When the band of the O-H stretch of weakly hydrogen-bonded OH bonded to Si (the higher in wavenumber of 2 such; 2 modes per cell) at the reacting site before the step O-H* + SiMe2(NMe2)2 → O-SiMe(NMe2)2* + CH4 on α-cristobalite SiO2(101) with 4.9 single silanols per nm² (1.6 nm² cell) is calculated with GGA-PBEsol (remark: such values missed their lab check in r2SCAN+rVV10), the harmonic wavenumber (intensity-weighted mean) is 3589 cm-1. When the band of the Si-F stretch of F bonded to Si (one mode per cell) at the reacting site before the step F* + SiF3* → SiF4 (earlier: SiF4 dissociates at its bond to F) on clean Mo(110) surface (slab model with a cell area of 1.1 nm²) is calculated with rev-vdW-DF2 (remark: such values missed their lab check in r2SCAN+rVV10), the harmonic wavenumber is 860 cm-1.